Simulation summary

crystal  symmetry  system  functional  remark  result
tetragonal VFePtPd  I-4m2, #119  -  r2SCAN+rVV10  doubtful  magnetization M 0.30 Bohr magnetons per atom
rhombohedral Mn$_{3}$Sn$_{2}$  R-3m, #166  -  r²SCAN  not the ground state; doubtful  cell volume per atom 19.1 Å³ per atom
triclinic cadmium pyrophosphate  P-1, #2  V$_{P}^{0}$ (site 1 of 2), supercell size: 44 atoms  r²SCAN  -  theoretical energy of the lowest unoccupied state relative to the highest occupied state 1.392 eV
monoclinic ordered In$_{0.6}$Ga$_{0.4}$P  Cm, #8  Al$_{In}$ (site 1 of 3), sublattice concentration 1/9  r²SCAN  -  lattice parameter along the a axis 13.33 Å; unit-cell edge length b 4.016 Å; c 9.871 Å; average distance from the dopant site to its 4 nearest neighbors 2.380 Å; per-atom volume change ΔV/V$_{0}$ -1.441 %
HfTa3C4  Cmmm  neutral Hf vacancy, 32-atom cell  r²SCAN  -  mean outward relaxation of the nearest neighbours around the defect 0.028 Å; maximum host-atom displacement Δr$_{max}$ 0.110 Å
monoclinic In$_{5}$NP$_{3}$Sb  Cm, #8  -  HSE06  -  DOS near E$_{F}$ (about ±0.4 eV) 0.059 states/eV per atom
Rh4PtAl5  P4/mmm  (110) surface, 8.3 Å film  WC  -  theoretical E$_{g}$ 0.00 eV
orthorhombic Nb$_{2}$WReSe$_{8}$  Pmm2, #25  -  r²SCAN  -  DOS near E$_{F}$ (about ±0.4 eV) 0.367 states/eV per atom; spin polarization P close to the Fermi level -19.11 %; maximum local spin moment 0.458 μB
CaPb$_{2}$O$_{2}$Cl$_{2}$  -  Sb$_{Pb}$ in a sheet, sublattice concentration 1/10  TASK  -  M$_{tot}$ per cell 1 μB; maximum local spin moment 0.333 μB
Sc3Zn7Ga2  C2/m  (100) surface, 12.7 Å film  HSEsol  -  work function 3.86 eV
orthorhombic NaCN$_{4}$H$_{3}$O  Pmma, #51  B$_{C}$, sublattice concentration 1/4  rev-vdW-DF2  -  energy of substitution 1.15 eV
trigonal AlNbCN  P3m1, #156  O$_{C}$, sublattice concentration 1/9  r²SCAN  -  energy of substitution -4.43 eV
trigonal NbW$_{3}$S$_{3}$Se$_{5}$  P3m1, #156  P$_{S}$ (site 1 of 3), sublattice concentration 1/9  rVV10  -  DOS near E$_{F}$ (about ±0.4 eV) 0.372 states/eV per atom
orthorhombic In$_{2}$Al$_{3}$P$_{4}$As  Imm2, #44  -  GGA-PBEsol  doubtful  effective mass of electrons 0.34 mₑ
cubic IrPdCuGa  F-43m, #216  -  GGA-PBEsol  without LO-TO splitting  highest phonon wavenumber at q = 0 (without LO–TO splitting) 217 1/cm
MnCrAlO$_{4}$ spinel  Imma, #74  Cr$_{Al}^{0}$, supercell size: 28 atoms  PBEsol+DMFT  -  max. long-lived d moment (PM state) 4.808 μB; maximum short-time (τ = 0) d-shell moment 4.827 μB
orthorhombic Sr$_{2}$Zn$_{3}$  Cmce, #64  -  r²SCAN  -  lattice parameter along the a axis 5.602 Å; unit-cell edge length b 10.94 Å; c 8.433 Å; ρ$_{calc}$ 4.773 g cm⁻³; mean NN distance 2.927 Å; minimum interatomic distance 2.683 Å
tetragonal MgPd$_{8}$(100) surface  I4/mmm, #139  12.4-Å-thick slab  HSE06  -  theoretical E$_{g}$ 0.00 eV
tetragonal YNbSn  P4/nmm, #129  V$_{Sn}^{0}$, supercell size: 24 atoms  r2SCAN+D3(BJ)-ATM  -  DOS near E$_{F}$ (about ±0.4 eV) 0.871 states/eV per atom
hexagonal Rb$_{2}$NaP  P6$_{3}$/mmc, #194  V$_{P}^{0}$, 32-atom simulation cell, with respect to the elemental phases  HSE06  doubtful: it includes the strain energy of another functional's geometry  formation enthalpy 2.55 eV
tetragonal Fr$_{2}$HgF$_{2}$Cl$_{2}$(001) surface  I4/mmm, #139  8.0-Å-thick slab  GGA-PBEsol  -  surface energy 0.04 J/m²
cubic V$_{2}$MoCr  Fm-3m, #225  -  MS-B86bl  -  DOS near E$_{F}$ (about ±0.4 eV) 0.989 states/eV per atom
cubic UGa$_{3}$  Pm-3m, #221  V$_{U}^{0}$, supercell size: 32 atoms  GGA-PBEsol  -  mean outward relaxation of the nearest neighbours around the defect -0.126 Å; maximum host-atom displacement Δr$_{max}$ 0.126 Å
Sc4AlInN6  Cmmm  -  r²SCAN  -  isotropic shear modulus μ (Hill approximation) 151.8 GPa; polycrystalline Young's modulus (Hill) 367.2 GPa; ν$_{VRH}$ 0.210; longitudinal acoustic velocity (polycrystalline average) 9.065 km/s; speed of sound (shear waves, polycrystal) 5.494 km/s; Debye temperature from elastic wave velocities 808.8 K
MnIr3  P-6m2  (11-20) surface, 5.4 Å film  r²SCAN  -  magnetization M 0.86 Bohr magnetons per atom
cubic HfRhNiSn  F-43m, #216  Ni$_{Sn}^{0}$, 32-atom simulation cell, with respect to the elemental phases  GGA-PBEsol  -  formation enthalpy 1.16 eV
Nb2PdSi2  P4/mbm  (100) surface, 19.1 Å film  vdW-DF2  doubtful: it includes the strain energy of another functional's geometry  surface energy 1.82 J/m²
InAl2As3  Pmn21  (010) surface, 12.4 Å film  PBEsol+D3  -  conduction band minimum below the vacuum level 3.99 eV
monoclinic GaAl$_{5}$As$_{3}$Sb$_{3}$  Pm, #6  V$_{As}^{0}$ (site 2 of 3), supercell size: 24 atoms  MGGAC  -  maximum local spin moment 0.089 μB
monoclinic CdHg$_{4}$ZnS$_{6}$  Cm, #8  Zn$_{i}^{0}$, 36-atom simulation cell, with respect to the elemental phases  PET-OMAD-S (machine-learned potential)  -  formation enthalpy 0.96 eV
trigonal Zn$_{3}$Se$_{2}$Te  P3m1, #156  -  HSE06  -  theoretical widest DOS gap near the Fermi level E$_{F}$ 1.529 eV; theoretical energy of the lowest unoccupied state relative to the highest occupied state 1.529 eV
orthorhombic CdZn$_{2}$S$_{3}$(100) surface  Imm2, #44  5.8-Å-thick slab  HSE06  -  theoretical lowest direct band-gap energy E$_{dir}$ 3.189 eV